Computed values

compound, symmetry, case, method, remark, result
BaAl2Ge2, Pnma, "r2SCAN structure, axes b < a < c", HSE06, "its Fermi surface is small, so slight doping could change this greatly", "(ρ₀λ)_a, constant mean free path 501 ×10⁻¹⁶ Ω m²; ρλ along the b axis at constant λ 226 ×10⁻¹⁶ Ω m²; ρλ along the c axis at constant λ 1000 ×10⁻¹⁶ Ω m²; ρ×λ figure of merit (constant mean free path, from the isotropic average of the conductivity tensor) 404 ×10⁻¹⁶ Ω m²"
non-crystalline SiO2 carrying 4.1 OH per nm² of surface, -, "C atom (in C8H11O2Si; bonded to 2 C and Si) of the adsorbed product of the step O-H* + SiPh(OMe)3 → O-SiPh(OMe)2* + MeOH, coverage 0.69 per nm²", PBEsol ΔSCF on r2SCAN+rVV10 geometries, "its lab check passed, but had no case like this; one small patch, and a learned potential made the glass; the surface is metastable, as it has a lower form; the product may have lower forms", "C 1s binding energy (referenced to the vacuum level of the adsorbate-free surface, calibrated to one measured line) 289.68 eV"
3C-silicon carbide, -, "Fe(C), charge +2, 2 unpaired electrons, Fe relaxed off the site, like an interstitial beside a vacancy", r2SCAN, -, Fe off-site displacement Δr 1.02 Å
"a 3-atom Al cluster on hydroxylated α-Al2O3(0001), with 15.3 bridging OH per nm²", -, lowest heaped or upright form, r2SCAN+rVV10, may include a change of the surface itself, "r_min(Al-Al) within the cluster 2.46 Å; d_min to surface O 1.96 Å; net spin magnetisation of the cluster by Hirshfeld partitioning 0.8 μ_B; metal–support adhesion energy of the whole cluster, with the free cluster held in its adsorbed shape (positive if bound) 2.40 eV"
AuH⁻(g) → Au⁻(g) + H(g), -, -, ωB97M-V//ωB97X-D3(BJ), not checked against measurements, energy of dissociation at 0 K 1.75 eV
CH2CCHCCH on the (110) surface of molybdenum, -, -, RPBE//rev-vdW-DF2, the same calculation in rev-vdW-DF2 missed its lab check on binding energies, "ΔG_ads (harmonic approximation, 200 °C, 10 Pa) -2.96 eV; ΔG_ads (harmonic approximation, 300 °C, 10 Pa) -2.64 eV; ΔG_ads (harmonic approximation, 400 °C, 10 Pa) -2.32 eV"
hexagonal gallium nitride, -, "As(N), neutral, averaged over directions", HSE06 (partly with r2SCAN force constants) + T-matrix and Boltzmann transport, the same calculation in r2SCAN missed its lab check, concentration of defects at which the phonon thermal conductivity at 300 K falls by 10% 7.2e+18 per cm³; concentration of defects at which the phonon thermal conductivity at 300 K falls by 50% 1.2e+20 per cm³
"hydrogenated amorphous silicon carbonitride (a-SiCN:H, 39 at.% H, Si36N22C28H54 cell)", -, one Kr atom, r2SCAN+rVV10, not checked against measurements; the glass is a bond-switching model, "permeation energy barrier ΔE_perm (top of the easiest pathway through the glass, with the free gas as zero), median value for 5 cells 0.92 eV; ZPE-corrected permeation barrier (highest point on the lowest-barrier path through the glass, relative to the free gas, median of 5 cells) 0.94 eV; median diffusion barrier over 5 cells (highest point on the lowest-barrier path through the glass, relative to the lowest-energy site) 1.06 eV; median ZPE-corrected diffusion barrier over 5 cells, from the most stable site to the highest point of the easiest path through the amorphous network 1.07 eV"
O vacancy in the vicinity of the a-InGa3Zn2O8/a-Al2O3 interface, -, "1.1 Å into the amorphous InGa3Zn2O8 from interface 1, at a site bonded to 2 Ga + 1 In", HISS, one site in one model; one charge is only metastable; the glass itself may hold the carrier; a lower structure may be missing; the same calculation in HSE06 missed its lab check, (+2/0) charge transition level above the VBM of amorphous InGa3Zn2O8 4.28 eV
gas-phase reaction Mo(CO)5(PMe3) → Mo(CO)4(PMe3) + CO, -, -, ωB97M-V//PBE0-D3(BJ), this method missed its lab check, reaction enthalpy for bond cleavage at 298 K 160.1 kJ/mol; Gibbs energy change on reaction at 298 K and 1 bar 116 kJ/mol; Gibbs energy change on reaction at 500 K and 1 bar 85 kJ/mol; Gibbs energy change on reaction at 700 K and 1 bar 55 kJ/mol
ZnInGaO4, R3m, "B on O's site, on the 3a site with 3 Ga neighbours at a mean 1.91 Å, in the growth that favours it most, with chemical potentials relative to the elements of -2.19 eV for B and -3.07 eV for O", r2SCAN with HSE06 band edges, an unsure finite-size correction; not checked against measurements, "formation energy (charge +4, Fermi level at VBM) -4.47 eV"
bare W(110) surface, -, "reaction Hf(MeCp)2Me2 → HfC13H15* + H* + H* + CH3* (in which further bonds part too; Hf(MeCp)2Me2 = dimethylbis(methylcyclopentadienyl)hafnium), 1.13 nm² cell", rev-vdW-DF2//r2SCAN+rVV10, not checked against measurements; other bonds change too, "ΔE_rxn (separated reactants → adsorbed products, surface annealed) -4.60 eV"
wurtzite AlN alloyed with Lu at 41.7% of the cation sites, -, "stress-free, one quasi-random Al28Lu20N48 cell", r2SCAN+rVV10, not checked against measurements, lattice parameter a 3.367 Å; cell length c 5.138 Å
aqueous HF + HCl etch step that breaks the Si-O bond of the SiO2 model cluster Si(OH)2F-OSi(OH)3, -, "3 further explicit waters, etchant at 1 mol/L, its parts already together, associative path", LC-ωPBE-D3(BJ)/SMD//B3LYP-D4, this method missed its lab check, "free energy of the pre-reaction complex with respect to the isolated reactants at 25 °C 16.7 kJ/mol; free energy of TS1 (Si–F formation with H transfer) relative to the isolated reactants at 25 °C 41.3 kJ/mol; Gibbs free energy at 25 °C of adduct intermediate Int1 referenced to the infinitely separated reactants 29.8 kJ/mol; ΔG(separated reactants → adduct Int2) at 25 °C 25.7 kJ/mol; ΔG(TS3, Si–O cleavage) vs. separated reactants at 25 °C 37.6 kJ/mol; ΔG of the product complex vs. separated reactants (25 °C) 13.0 kJ/mol"
vacuum-separated Hf0.5Zr0.5O2 (101) slab containing 8 cation planes and constructed from the non-centrosymmetric orthorhombic structure (space group Pca2_1), -, "polar axis c, Hf and Zr in alternate planes, with 5 H2O taken up on each face per 37 Å² cell", r2SCAN on r2SCAN+rVV10 geometries, not checked against measurements, "relative energy of the parent bulk polymorph, referenced to bulk monoclinic P21/c 54.6 meV per cation"
normal Hf-O bond near the interface of a-HfO2 on a-InGa3Zn2O8, -, "3.0 Å into the amorphous HfO2 from interface 1, total charge 0, reaction: among the atoms of Hf-O + HF, a step that breaks O-Hf, O-H, O-Hf, O-Hf, Hf-O, Hf-O and Hf-F and forms Zn-O, O-Hf, O-Hf, O-Hf, O-Hf, O-Hf, O-H, Hf-F, Hf-O, Hf-F and Hf-O", HSE06, "one path at one site in one model; a more direct path may be much lower; may include a change elsewhere in the stack; more than one step, with one saddle converged; not checked against measurements", "E_a,fwd 1.02 eV; backward barrier 0.97 eV"
monoclinic ZrO2, P21/c, "Ge on Zr's site, charge -1, spin 1/2, about C1 symmetry", r2SCAN on HSE06 geometries, this charge is never the stable one, total spin population on the Ge atoms 0.48 electrons; total spin population on the O atoms 0.46 electrons; total spin population on the Zr atoms 0.06 electrons
Rh, Fm-3m, "W migration by the vacancy mechanism, on Rh's site, paired with a vacancy of Rh", RPBE on r2SCAN geometries, not checked against measurements, "migration barrier in all three dimensions 2.10 eV; highest transition-state energy among the impurity hops, referenced to the ground-state impurity–vacancy complex 2.10 eV; solute–vacancy binding energy (positive = attractive) -0.03 eV"
amorphous In2O3, -, "O atom (bonded to 4 In at 2.05 to 2.35 Å), defect-free, quenched sample 2", LAK on r2SCAN geometries, such values missed their lab check; a learned potential made the glass, ¹⁷O quadrupole coupling constant (C_Q) -2.20 MHz
the reaction AlH3* → AlH2* + H* on Al/Ir-terminated IrAl(110), -, -, harmonic transition-state theory on rev-vdW-DF2, this method missed its lab check on barriers, "log10 γ at 300 °C, γ = reaction probability per gas-surface collision 0.0"
reaction Ni(tmeda)Cl2* → Ni(CH3N(CH3)CH2CHN(CH3)CH3)Cl2* + H* on Al/Ni-terminated NiAl(110), -, tmeda: tetramethylethylenediamine, rev-vdW-DF2, this method missed its lab check, activation energy (E_a) relative to the adsorbed reactant state 2.16 eV; energy of the activated complex relative to the reactant in the gas phase 0.55 eV
α-MoSi2, I4/mmm, "averaged over orientations, single crystal with fully diffuse surfaces", r2SCAN + a Boltzmann size-effect model, not checked against measurements; its bulk resistivity comes from a calculation that missed its lab check, "line resistivity at 295 K (5 nm CD, aspect ratio 1) 139 μΩ·cm; line resistivity at 295 K (10 nm CD, aspect ratio 1) 77.7 μΩ·cm; line resistivity at 295 K (20 nm CD, aspect ratio 1) 46.5 μΩ·cm; line resistivity at 295 K (50 nm CD, aspect ratio 1) 27.7 μΩ·cm"
"otherwise H-covered Si(001)-2×1, with its top two layers of Ge", -, "reaction Cl* + H* → HCl(g) (recombinative desorption) at neighbouring atoms of two dimers in one row (Ge-Cl and Ge-H), 2.36 nm² cell", rev-vdW-DF2//r2SCAN+rVV10, not checked against measurements, "ΔE to the non-interacting products (reaction energy) 1.99 eV; reaction energy to the adsorbed products, before desorption 1.67 eV; desorption energy of the gas-phase product 0.32 eV"
Si2N2O with an amorphous structure, -, "reaction Si-O + H2 → Si-H + H-O of one molecule with one Si-O bond, at one 1.64 Å bond picked for a low transition state, with the attacked Si bonded to 1 O and 3 N, and the leaving O to 2 Si at an angle of 115° to the bond", rev-vdW-DF2 on r2SCAN+rVV10 geometries, "barely checked against measurements; a learned potential made the glass; probably about 0.2 eV too low, to judge by coupled cluster on molecules; the attacked bond doesn't fully break", transition-state energy relative to the gas-phase molecule and pristine glass 1.65 eV; activation energy relative to the molecule's lowest-energy state next to the bond 1.62 eV